{"formula": "elementary step SiCl₂SiCl₃* → SiCl₃* + SiCl₂* on Si-terminated PtSi(011) (b < a < c setting)", "xc": "optB88-vdW//rev-vdW-DF2", "remark": "the same calculation in rev-vdW-DF2 missed its lab check; the saddle is mainly another motion than the bond's breaking; further bonds break past the saddle", "ETS − EIS, with the adsorbed reactant as initial state [eV]": 0.76}
{"formula": "amorphous In-Ga-Zn-O (In:Ga:Zn = 4:2:3)", "case": "O atom (bonded to 3 In; 3.61 Å from the defect) at interstitial H (charge -1; as H on metal; nearest metals Zn at 1.7 Å, In at 2.0 Å, Ga at 2.5 Å, Zn at 3.0 Å and In at 3.1 Å)", "xc": "HSE06 on r2SCAN geometries", "remark": "such values missed their lab check; a learned potential made the glass; usually not the lowest form at this charge; includes a lasting rearrangement of the glass", "¹⁷O quadrupole coupling constant (C_Q) [MHz]": 6.47}
{"formula": "amorphous In-Ga-Zn-O (In:Ga:Zn = 1:1:4)", "case": "H atom (neighbours Zn at 1.75 Å (which has 3 O), In at 1.93 Å (5 O); nearest O at 2.81 and 2.90 Å) at an O vacancy holding one H (charge +1; as H on metal; the missing O was bonded to 1 In and 2 Zn; nearest metals Zn at 1.8 Å, In at 2.0 Å, Zn at 3.0 Å, Zn at 3.1 Å and Ga at 3.1 Å)", "xc": "HSE06 on r2SCAN geometries", "remark": "such values missed their lab check, which had only other elements; a learned potential made the glass", "C_Q (e²qQ/h) of ²H [MHz]": 0.063, "asymmetry ηQ of the quadrupole coupling tensor": 0.11}
{"formula": "otherwise H-covered Si(001)-2×1", "case": "reaction Cl* + H* → HCl(g) (recombinative desorption) at neighbouring atoms of two dimers in one row (Si-Cl and Sn-H), 2.36 nm² cell", "xc": "r2SCAN+rVV10", "remark": "the saddle may be that of another motion", "transition-state interatomic distance of the Cl–H bond made in the reaction [Å]": 1.29, "d(Sn–H) at the TS (bond cleaved) [Å]": 5.14, "d(Si–Cl) at the TS (bond cleaved) [Å]": 2.76, "lower bound on the imaginary vibrational wavenumber of the transition state [cm-1]": 137}
{"formula": "dissociation of adsorbed MoO₂Br₂ into adsorbed MoOBr₂ and O on O-precovered Mo(110) (6.2 O atoms per nm²)", "case": "simulation cell of 1.12 nm² in the surface plane", "xc": "harmonic transition-state theory on rev-vdW-DF2", "remark": "this method missed its lab check on clean surfaces' barriers; the layer rearranges into a higher form than its reference, and a lower one may exist; it may split as it lands; may be too fast, as any rise to the separated fragments isn't counted", "base-10 logarithm of the forward reaction rate constant in s⁻¹ at 200 °C": 7.1, "base-10 logarithm of the forward reaction rate constant in s⁻¹ at 300 °C": 8.1, "base-10 logarithm of the forward reaction rate constant in s⁻¹ at 400 °C": 8.8}
{"formula": "product-side complex on the gas-phase ligand-exchange pathway from MoBr₄ + AlH₃ to MoHBr₃ + AlH₂Br", "case": "triplet spin state", "xc": "ωB97X-D3(BJ)", "Mayer bond order for the additional inter-reactant Br-Al bond": 0.64, "Hirshfeld charge of the first reactant fragment [e]": -0.03, "spin density summed over the first reactant's atoms": 1.94}
{"formula": "c-In₂O₃", "case": "Li_{In} center, at the In site with 6 O neighbors (average distance 2.19 Å), spin moment 1 μB in the -1 charge state and 0 μB in the -2 charge state", "xc": "DD-r2SCAN", "remark": "one charge is never the lowest (negative U); such values missed their lab check", "reorganisation energy λ for q = -1, starting at the q = -2 equilibrium geometry [eV]": 1.12, "Huang–Rhys factor on the q = -1 potential energy surface, starting from the q = -2 structure": 35, "effective vibrational quantum ħΩ at charge -1 along the generalized coordinate Q between charge states -1 and -2 [meV]": 28, "reorganisation energy λ for q = -2, starting at the q = -1 equilibrium geometry [eV]": 1.25, "Huang–Rhys factor on the q = -2 potential energy surface, starting from the q = -1 structure": 37, "effective vibrational quantum ħΩ at charge -2 along the generalized coordinate Q between charge states -1 and -2 [meV]": 30}
{"formula": "bond-breaking step that turns adsorbed AlH(CH₃)₂Br into adsorbed AlH(CH₃)₂ plus bromine adatom on Al/Sc-terminated Al₃Sc(111)", "xc": "RPBE//rev-vdW-DF2", "remark": "no saddle, as the path falls straight to the products", "top of the proposed energy profile, referenced to the adsorbed reactant [eV]": 0.12}
{"formula": "indium gallium oxide (amorphous, 1 In per 1 Ga)", "case": "O atom (bonded to 1 In and 2 Ga; 2.57 Å from the defect) at interstitial H (charge +1; as a hydroxyl; nearest metals Ga at 2.4 Å, In at 2.6 Å, Ga at 2.9 Å, In at 3.0 Å and In at 3.2 Å)", "xc": "DFT-r2SCAN", "remark": "not checked against measurements; a learned potential made the glass; without the cell's charged background, about 0.2 eV higher per unit of positive charge; with the core hole its sign may differ", "initial-state O 1s core-level shift (CLS) from the mean O binding energy in the defect-free film [eV]": 0.32, "O 1s binding energy shift in the initial-state approximation, relative to the same atom without the defect [eV]": 0.14}
{"formula": "Mo_2/SiO₂(101) (α-cristobalite, 2.4 OSiMe3 nm⁻², 2.4 OH nm⁻²)", "case": "unreacted with the surface", "xc": "DFT-PBEsol", "remark": "the same calculation in r2SCAN+rVV10 missed its lab check; an atom lies within the surface; may include a change of the surface itself; rests on an intact structure that is metastable against reacting with the surface", "energy of the heaped or upright form less the flat-lying form [eV]": -0.19}
{"formula": "aqueous cleavage of the Ga-N bond of [Ga(OH)3-NH2]⁻ (a cluster model of GaN in an alkali) by HF with H3O⁺", "case": "reactants plus 3 explicit H2O, preformed etchant complex conc. 1 M, incoming group attaches to the metal first", "xc": "ωB97M-V/C-PCM//B3LYP-D4", "remark": "this method missed its lab check; the metal has fewer neighbors than in many solids, so may react far more easily than its film; the metal may hold too few waters; ωB97M-V's barriers on metals are below measured ones", "Gibbs energy of activation at 25 °C taken as the largest increase from the reactants or any preceding minimum [kJ mol⁻¹]": 31.9, "base-10 logarithm of the per-bond Eyring rate in s⁻¹ at 25 °C and a pre-associated etchant concentration of 1 mol L⁻¹": 7.2}
{"formula": "amorphous ZrO2", "case": "reaction Zr-O + H2O → Zr-OH + H-O of one molecule with one Zr-O bond, at one 1.99 Å bond picked for a low transition state, with the attacked Zr bonded to 6 O, and the leaving O to 2 Zr at an angle of 119° to the bond", "xc": "r2SCAN on r2SCAN+rVV10 geometries", "remark": "not checked against measurements; a learned potential made the glass; other bonds change too; the search is unsure in glasses with a metal", "initial-state energy (molecule next to the bond) referenced to the free gas and the bare glass [eV]": -0.23}
{"formula": "interstitial H in the Si₄O₅N₂/Si(001) interface region", "case": "2.5 Å into the Si from interface 2, bonded to 2 Si at charge +1, bonded to 1 Si at charge -1", "xc": "DFT-HSE06", "remark": "one site in one model; shallow levels aren't counted; its depth differs with its charge", "stable charge state at the Si VBM [e]": 1, "stable charge state with the Fermi level at the conduction band minimum of Si [e]": -1}
{"formula": "Pca2₁ Hf₀.₅Zr₀.₅O₂ with 6.25% Ge on the cation sites", "case": "film orientation (111), +2% biaxial strain, Hf₁₅Zr₁₅Ge₂O₆₄ simulation cell, one quasi-random structure", "xc": "r2SCAN+rVV10", "remark": "not checked against measurements", "average low-frequency dielectric constant at constant strain": 27.8, "film k value (static, out-of-plane, fixed strain)": 27.7, "average ion-clamped dielectric constant ε∞": 4.82, "ε11^S (static, a = long axis)": 19.9, "static dielectric tensor component ε22 at constant strain": 30.4, "static dielectric tensor component ε33 at fixed strain, with 3 along the polar axis c": 33.2}
{"formula": "amorphous Al₂O₃ with 7.2 F atoms/nm²", "case": "surface F atom (bonded to Al; 1.5 Å below the surface's top heavy atom)", "xc": "r2SCAN ΔSCF on r2SCAN+rVV10 geometries", "remark": "its lab check passed, but had no case like this; one small patch, and a learned potential made the glass; the surface is metastable, as it has a lower form", "F 1s BE (vs. E_vac, one-point calibration to experiment) [eV]": 691.86}
{"formula": "the first transition state in the aqueous cleavage of the Si-O bond of Si(OSiH3)3-OH (a cluster model of SiO2) by acid hydrolysis with H3O⁺", "case": "3 further explicit waters, etchant at 1 mol/L, associative path; at this point: Si-O forms", "xc": "B3LYP-D4/C-PCM", "internuclear distance of the scissile Si–O bond to the leaving group [Å]": 1.760, "magnitude of the imaginary frequency ν‡ [cm-1]": 129, "silicon–oxygen separation along the forming bond [Å]": 2.297, "angle between the forming bond and the leaving-group bond [deg]": 179}
{"formula": "an antiparallel bilayer of HfSe2 on GaSe in AbbA CbA stacking", "case": "sites lettered from the bottom, anions in capitals, strained to a common lattice", "xc": "DFT (LDA)", "remark": "not checked against measurements", "VBM energy with the top-side vacuum level set to zero [eV]": -5.647, "conduction-band minimum (CBM) measured from the upper-surface vacuum level [eV]": -5.305}
{"formula": "O-vacancy defect in an a-In-Zn-O film composition of In:Zn = 1:5 (atomic)", "case": "model 5 (150 atoms/cell)", "xc": "r2SCAN + transition-state theory", "remark": "a learned potential made the glass; not checked against measurements", "trap-limited defect diffusivity at 100 °C as log10(D in cm²/s), EF at the CBM, trapping in charge state 0": -17.9, "trap-limited defect diffusivity at 200 °C as log10(D in cm²/s), EF at the CBM, trapping in charge state 0": -14.2, "trap-limited defect diffusivity at 300 °C as log10(D in cm²/s), EF at the CBM, trapping in charge state 0": -11.9, "trap-limited defect diffusivity at 400 °C as log10(D in cm²/s), EF at the CBM, trapping in charge state 0": -10.2}
{"formula": "an intermediate of the gas-phase ligand exchange Mo(CH2CHCH2)Cp(CO)2 + AlCl3 → Mo(CH2CHCH2)Cl(CO)2 + AlCpCl2", "case": "singlet, with both the old and the new bonds", "xc": "ωB97X-D3(BJ)", "S_rel (298 K, 1 bar, separated reactants as zero) [J/(mol K)]": -181.6, "d(Mo–Cl) of the additional bond between the reactants [Å]": 2.66, "Mayer bond order for the additional inter-reactant Mo-Cl bond": 0.40, "Hirshfeld charge of the first reactant fragment [e]": 0.10}
{"formula": "additional O atom in a-Ta₄N", "case": "in one cell, at the highest saddle of the easiest endless path, with nearby atoms Ta 2.02, Ta 2.05, Ta 2.08, Ta 2.09 Å away, without zero-point energy", "xc": "RPBE on rescaled r2SCAN geometries", "remark": "not checked against measurements; for H in metallic glasses such barriers are mostly above the measured ones; a learned potential made the glass", "activation energy for permeation per atom relative to triplet O₂ gas [eV]": -2.01}
{"formula": "gaseous BH2(AsH3)", "case": "name: (arsine)dihydridoboron", "xc": "ωB97M-V without VV10//ωB97X-D3(BJ)", "molecular dipole moment [D]": 3.38}
{"formula": "t-ZrO₂:Fe (P42/nmc) with 18.8% Fe on the cation sublattice and 4.69% charge-compensating V_O on the O sublattice", "case": "unstressed, disorder represented by a single Zr₂₆Fe₆O₆₁ quasirandom cell", "xc": "DFT-r2SCAN", "remark": "the same calculation in r2SCAN+rVV10 missed its lab check; the tetragonal cell is distorted, and is tetragonal only on average; an electronic state is unsure", "E − E_Pca2_1 [meV per formula unit]": -31.1}
{"formula": "AlN", "sg": "P6₃mc", "case": "ordered substitutional alloy with Sc occupying 1/6 of the Al sites, wurtzite, charge-neutral Al₅ScN₆ supercell, space group P31m, (101̄0)[1̄21̄0] shear, other stress components relaxed", "xc": "RPBE", "remark": "not checked against measurements; earlier instabilities weren't tested", "ideal shear strength (ISS) taken as the first peak in true stress [GPa]": 13.6, "critical engineering shear strain at the stress peak [%]": 22.8, "Δτ_ideal/τ_ideal(pure host) [%]": -24.1}
{"formula": "monoclinic ZnGaInO₄", "sg": "P2/m", "case": "Ga_{Zn}-V_{Zn} complex, Ga and Zn ordered in rows, charge 0, spin 1/2, about Cs symmetry, nucleus: In with 6 O at 2.12 to 2.22 Å, 2.22 Å from the atom with the most spin", "xc": "PBEsol on HSE06 geometries", "remark": "this charge is never the stable one", "quadrupolar coupling constant CQ of ¹¹⁵In [MHz]": 146, "integrated spin magnetization in the atom's Voronoi volume [electrons]": -0.003}
{"formula": "Ti atom adsorbed on the Al-terminated (110) surface of D0_22 Al₃Ti", "case": "unreconstructed, termination with the lowest surface energy", "xc": "RPBE", "remark": "the same calculation in r2SCAN missed its lab check on pure metals' adatoms; its lowest form is Ti on Al's site plus Al adatom; a lower path may exist; uses lower magnetic states in which it wasn't relaxed", "barrier height for migration crosswise to [1̄10] [eV]": 1.27, "activation energy for diffusion perpendicular to [1̄10] (formation + migration), stoichiometric crystal at 300 °C [eV]": 2.64, "migration barrier across [1̄10] relative to the lowest metastable state on the path [eV]": 0.82}
{"formula": "gas-phase dissociative ionization e⁻ + SnMe(CF3) → Sn(CF3)⁺ + CH3 + 2 e⁻", "xc": "ωB97M-V//ωB97X-D3(BJ)", "remark": "not checked against measurements", "thermochemical threshold Eth(0 K) [eV]": 10.12}
{"formula": "tetragonal Al₃Ru₂", "sg": "I4/mmm", "case": "Al-rich by 0.2 at.%", "xc": "RPBE + dilute-defect thermodynamics", "remark": "the same calculation in r2SCAN missed its lab check on diffusion in compounds; a lower path may exist; uses lower magnetic states in which it wasn't relaxed", "effective activation energy for Ru interstitial-mediated diffusion in the basal plane at 300 °C (formation + migration) [eV]": 7.07}
{"formula": "aqueous oxidation of the Si-H bond of SiH-H on an edge of a ten-atom cage cut from silicon and capped with H, as on a (100) face (a cluster model of silicon) by H2O2", "case": "stepwise oxidative pathway, 1 M etchant, 3 added explicit waters", "xc": "r2SCAN-D4/SMD//B3LYP-D4", "remark": "this method missed its lab check; in ωB97M-V/SMD it lies below a neighboring minimum, so is no barrier from that side", "ΔG(separated reactants → TS1) for Si-O formation with 2 H transfers at 25 °C [kJ mol⁻¹]": 83.1}
{"formula": "hydrogen-passivated Si(100)-2×1 surface with one hydrogen atom on each dimer atom", "case": "etch step (*Si)2(*SiH)CF + HF(g) → (*Si)2CHF + *SiHF (HF breaking the C-Si dimer bond; C in place of the reacting Si atom), periodic slab with a lateral area of 1.18 nm²", "xc": "r2SCAN+rVV10", "remark": "its k-points omit Γ, so the gap may be too wide", "slab valence band maximum (VBM) including surface states, relative to vacuum, before reaction [eV]": -5.44, "LUMO level of the slab before the etch step (E_vac = 0) [eV]": -3.82}
{"formula": "the gas-phase reaction ZnCl(OtBu) → ZnCl(OH) + Me2C=CH2", "xc": "PBE0-D3(BJ)", "remark": "not checked against measurements", "ΔH_298K for the reaction [kJ mol⁻¹]": 63.9, "entropy of reaction, ΔS_rxn (T = 298 K, P = 1 bar) [J/(mol K)]": 173}
{"formula": "the aqueous equilibrium [Ni(H2O)6]²⁺ + C3H4N2 ⇌ [Ni(C3H4N2)(H2O)5]²⁺ + H2O", "case": "ligand, in any protonation state: pyrazole", "xc": "r2SCAN-D4/SMD//B3LYP-D4 with no outer waters", "remark": "the same calculation in ωB97M-V/SMD missed its lab check; the method's mean absolute error on like measurements is 8.8 log units", "log10 K_assoc at T = 25 °C": 3.6}
{"formula": "single Mo interstitial in H-free a-SiOC containing 9% C", "case": "q = +1, EF = Eg/2 above the VBM, average of the lowest-energy sites of all cells", "xc": "DFT-r2SCAN", "remark": "not checked against measurements; the glass is a bond-switching model", "heat of solution relative to bulk Mo [eV]": 3.91, "solution energy with a gas-phase Mo atom as reference [eV]": -1.71}